Computed values

We ran PET-OMat-S (machine-learned potential) on Co incorporated on the Pt sublattice (site 1 of 3) in orthorhombic Pt5Al (Cmmm) (1/30 substitution) and found that its substitution energy E_sub is 0.06 eV. We ran GGA-PBEsol on O incorporated on the C sublattice (site 1 of 6) in trigonal TiHf4NbC6 (P3m1) (1/24 substitution) and found that its substitution energy E_sub is -4.25 eV. We ran LDA on Sn incorporated on the Ga sublattice (4-fold site) in monoclinic Ga4VO8 (C2/m) (1/8 substitution) (remark: doubtful: it includes the strain energy of another functional's geometry) and found that its substitution energy E_sub is 2.10 eV. We ran HSE on Ge incorporated on the Ga sublattice (8-fold site) in monoclinic Au8Ga3Sn2 (C2/m) (1/6 substitution) and found that its substitution energy E_sub is 0.67 eV. We ran optB88-vdW on P incorporated on the S sublattice (site 4 of 6) in monoclinic ScSb3S6 (P2_1/m) (1/24 substitution) (remark: doubtful: it includes the strain energy of another functional's geometry) and found that its substitution energy E_sub is 2.19 eV. We ran r²SCAN on As incorporated on the N sublattice in orthorhombic NiCN2 (Cmcm) (1/16 substitution) and found that its substitution energy E_sub is 3.31 eV. When Gd substituting for Y (15-fold site) in Y5Si3 (P63/mcm) (1 in 20) is calculated with GGA-PBEsol, the substitution energy E_sub is 0.13 eV. We ran MACE-MPA-0 (machine-learned potential) on N incorporated on the O sublattice (site 5 of 5) in monoclinic Lu2Si2O7 (P2_1/m) (1/28 substitution) and found that its substitution energy E_sub is 4.83 eV. When Zn incorporated on the Li sublattice in tetragonal Li2LaAlO4 (I-42m) (1/8 substitution) is calculated with r²SCAN, the substitution energy E_sub is 4.21 eV. When Cl incorporated on the S sublattice in tetragonal AgCu2GaS4 (I-42m) (1/16 substitution) is calculated with GGA-PBEsol, the substitution energy E_sub is -0.59 eV. When Ru incorporated on the Cu sublattice in orthorhombic Ba2CuO3 (Immm) (1/5 substitution) is calculated with r²SCAN+D3(BJ)-ATM (remark: doubtful: it includes the strain energy of another functional's geometry), the substitution energy E_sub is -0.35 eV. When Re incorporated on the Bi sublattice (site 1 of 2) in rhombohedral BaBiO3 (1/6 substitution) is calculated with HSE (remark: doubtful), the substitution energy E_sub is -3.96 eV. We ran HSE on Sb incorporated on the Bi sublattice in trigonal Cs3Bi2Cl9 (P321) (1/4 substitution) and found that its substitution energy E_sub is 0.46 eV. We ran GGA-PBEsol on Sn incorporated on the S sublattice in stannite-type Cu2ZnGeS4 (1/16 substitution) and found that its substitution energy E_sub is 2.44 eV. We ran vdW-DF-cx on Cu substituting for Cd in chalcopyrite CdSnAs2 (I-42d) (1 in 8) (remark: doubtful: it includes the strain energy of another functional's geometry) and found that its substitution energy E_sub is 0.64 eV. We ran BLYP on Br incorporated on the O sublattice in cubic MgO2 (Pa-3) (1/32 substitution) (remark: doubtful: it includes the strain energy of another functional's geometry) and found that its substitution energy E_sub is 4.00 eV. We ran SevenNet-l3i5+D3(BJ) (machine-learned potential) on S incorporated on the O sublattice (site 2 of 6) in orthorhombic MgScTaO5 (Amm2) (1/30 substitution) (remark: doubtful) and found that its substitution energy E_sub is 4.39 eV. When vanadium incorporated on the Cu sublattice (next to 4 Al and 4 Cu) in β1-Cu3Al (Fm-3m) (1/24 substitution) is calculated with r²SCAN+D3(BJ)-ATM, the substitution energy E_sub is 0.79 eV. We ran MACE-MPA-0 (machine-learned potential) on Al incorporated on the Si sublattice in monoclinic Hf2IrSi2 (C2/m) (1/12 substitution) and found that its substitution energy E_sub is 0.71 eV. When Mg incorporated on the Li sublattice in tetragonal LiCdPSe4 (I-4) (1/5 substitution) is calculated with r²SCAN+rVV10+SOC (remark: doubtful: it includes the strain energy of another functional's geometry), the substitution energy E_sub is 0.98 eV. We ran r²SCAN+D3(BJ) on Si incorporated on the As sublattice (site 3 of 4) in triclinic In3Ga3P2As4 (P1) (1/8 substitution) and found that its substitution energy E_sub is 1.62 eV. When Ti incorporated on the In sublattice in wurtzite InAs (P6_3mc) (1/18 substitution) is calculated with MACE-MPA-0+D3(BJ) (machine-learned potential), the substitution energy E_sub is 0.48 eV. We ran r²SCAN+D3(BJ)-ATM on Ca incorporated on the Ag sublattice in delafossite AgInO2 (1/7 substitution) and found that its substitution energy E_sub is -3.23 eV. We ran SevenNet-l3i5 (machine-learned potential) on Pb incorporated on the Cu sublattice in chalcopyrite CuGaTe2 (I-42d) (biaxial ε_∥ = +2% on (001), doping level 1/8) and found that its substitution energy E_sub is 0.49 eV. When Au incorporated on the Pd sublattice in orthorhombic Ba4PdAg3 (Pmm2) (1/4 substitution) is calculated with PET-OMat-S (machine-learned potential), the substitution energy E_sub is -0.44 eV. We ran r²SCAN on In incorporated on the Ag sublattice in tetragonal FePd9Ag2 (P4/mmm) (1/4 substitution) and found that its substitution energy E_sub is -1.69 eV. We ran GGA-PBEsol on Br incorporated on the B sublattice in CuAl2-type Cr2B (1/8 substitution) and found that its substitution energy E_sub is 5.62 eV. We ran MACE-MPA-0 (machine-learned potential) on Co incorporated on the Ni sublattice (next to 12 Ni) in tetragonal CrNi3 (P4/mmm) (1/27 substitution) and found that its substitution energy E_sub is 0.12 eV. When Pb incorporated on the Sn sublattice (site 2 of 3) in orthorhombic La4GaSn3 (Pmm2) (1/12 substitution) is calculated with PET-OMAD-S (machine-learned potential), the substitution energy E_sub is 0.50 eV. When Au incorporated on the Ge sublattice in tetragonal GeS2 (I-42d) (1/10 substitution) is calculated with HSE (remark: doubtful: it includes the strain energy of another functional's geometry), the substitution energy E_sub is 3.81 eV. We ran r²SCAN+D3(BJ) on Ge substituting for Ga (site 3 of 4) in CdGa5Al5O16 (Cm) (1 in 5) and found that its substitution energy E_sub is 2.88 eV. When Mn incorporated on the Ti sublattice in D019 Ti3In (P6_3/mmc) (1/18 substitution) is calculated with PET-OMat-S (machine-learned potential), the substitution energy E_sub is 0.54 eV.